DFT results

When a neutral O vacancy (2-fold site) in CaBi2ZrO6 (R3) (30-atom cell) is calculated with DD-r²SCANH+SOC, the calculated widest DOS gap near the Fermi level EF is 2.648 eV and the calculated highest occupied to lowest unoccupied eigenvalue gap is 2.648 eV. When Cu substituting for In in wolframite-type InVO4 (P2/c) (1 in 4) is calculated with DFT (LDA) (remark: doubtful), the calculated widest DOS gap near the Fermi level EF is 0.981 eV. We ran DFT-HSE06 on a Mo-on-Hf substitution (Mo_Hf) (site 4 of 4) in Ti₃Hf₄CN₆ (R3m) (25% Mo substitution) and found that its DOS within ~0.4 eV of EF is 0.305 states/eV per atom. When a neutral B vacancy defect (v_B) (site 1 of 2) in AlGaB₂P₄ (Cm) (supercell size: 32 atoms, reference: pure elements) is calculated with DFT-r2SCAN, the formation enthalpy is 3.37 eV. We ran DFT-HSE06 on a Cd-on-Zn substitution (Cd_Zn) (site 5 of 5) in Zn₅Mg₃S₇Se (P3m1) (1 out of 15) and found that its calculated widest DOS gap near the Fermi level EF is 2.867 eV and its calculated highest occupied to lowest unoccupied eigenvalue gap is 2.867 eV. We ran DFT-PBEsol on Hg substituting for Na (site 2 of 2) in Na2TaBiO6 (R3) (1 in 8) and found that its ΔE_sub is 2.86 eV. When Bi₃As₅Se₁₂ (Pm) is calculated with revTPSS (remark: doubtful: it includes the strain energy of another functional's geometry), the E_f is -0.20 eV/atom. We ran DFT-r2SCAN on the (010) face of Mg₂CdS₃ (magnesium cadmium sulfide) (Fdd2) (6.0 Å thin film) and found that its conduction band minimum below the vacuum level is 3.20 eV. When Mg2Au3Ag3Hg (Cm) is calculated with MACE-MPA-0 (machine-learned potential), the cell volume per atom is 18.4 Å^3/atom. We ran DFT-r2SCAN on a Sn-on-Al substitution (Sn_Al) (6-fold site) in Al₂CaSiO₆ (Cc) (1 out of 8) and found that its ΔE_sub is 6.03 eV. We ran DFT-HSE06 on the Zr-Co-Ga compound Zr₃Co₂Ga₄ (P6̄) and found that its DOS within ~0.4 eV of EF is 0.360 states/eV per atom. We ran DFT-r2SCAN on D019 Ir₃W and found that its DOS within ~0.4 eV of EF is 0.535 states/eV per atom. We ran DFT-r2SCAN on a (010)-oriented Hf₆CN₅ surface (Cmmm) (13.6 Å thin film) and found that its work function Φ is 2.08 eV. We ran DFT-PBEsol on a Cu-on-Pt substitution (Cu_Pt) in La-Ir-Pt-Ga compound LaIrPtGa₂ (Cmme) (1 out of 6) and found that its ΔE_sub is 1.46 eV. When the (010) face of ZrTa₅C₆ (zirconium tantalum carbide) (Cmmm) (6.7 Å thin film) is calculated with DFT-r2SCAN (remark: doubtful), the work function Φ is 3.48 eV. When a P-on-Se substitution (P_Se) in a sheet of PtHfS₃Se (16.7% P substitution) is calculated with DFT-r2SCAN (remark: doubtful), the E_vac − E_VBM is 6.45 eV. We ran DFT-PBEsol on the (100) face of YbFe₂Ge₂ (ytterbium iron germanide) (I4/mmm) (3.9 Å thin film) (remark: doubtful) and found that its DOS within ~0.2 eV of EF is 1.329 states/eV per atom and its spin polarization around the Fermi energy is -35.65 %. When a neutral Y vacancy defect (v_Y) in YSc₂N₃ (yttrium scandium nitride) (P2₁/m) (calculated in a cell of 24 atoms) is calculated with DFT-r2SCAN, the mean radial displacement of the defect's first coordination shell (positive outward) is 0.125 angstrom and the largest displacement magnitude among host-lattice atoms is 0.147 angstrom. We ran PET-MAD-S 1.6 (machine-learned potential) on Mo₂Ba₄S₇O (C2/m) and found that its largest normal-mode wavenumber at the simulation cell's Brillouin-zone center is 515.9 1/cm and its mixing energy relative to Ba₂MoO₄ and Ba₂MoS₄ in the I4/mmm structure is -13.81 meV/atom. When the Ta-Nb-W-Al compound Ta₂NbW₃Al₂ (C2) is calculated with DFT-PBEsol, the E_f is -0.11 eV/atom. When a neutral Cs vacancy defect (Va_Cs) (site 1 of 2) in Cs₂NaVF₆ (cesium sodium vanadium fluoride) (R3̄m) (supercell size: 40 atoms, reference: pure elements) is calculated with DFT-PBEsol, the formation enthalpy is 2.49 eV. When a (112̄0)-oriented Mg₂SeTe surface (P3m1) (13.2 Å thin film) is calculated with HISS (remark: doubtful: it includes the strain energy of another functional's geometry), the surface energy σ is 0.36 J m⁻². When the (010) face of SrAgAl₂Si (strontium silver aluminum silicide) (Imm2) (4.4 Å thin film) is calculated with DFT-HSE06, the calculated energy gap is 0.00 eV. When the Nb-Ru-Li-In compound Nb₄Ru₈Li₃In (Pm3̄m) is calculated with DFT-r2SCAN, the cell volume per atom is 14.6 Å^3/atom.